Compound & Symmetry & Method & Remark & Result \\
\hline
V4WC5 & P-6m2 & DFT (PBEsol) & doubtful & resistivity at 300 K 84 μΩ cm \\
Pb2SnCGe2 & I-4m2 & HSE06 hybrid DFT & - & density of states within about 0.2 eV of the Fermi level 0.171 states/eV per atom \\
In2ScAg3Te6 & C2 & r2SCAN0 & - & calculated band gap 2.2 eV \\
Tl2SeI4 & I4/mmm & DFT (PBEsol) & - & mean electron effective mass 0.39 electron masses \\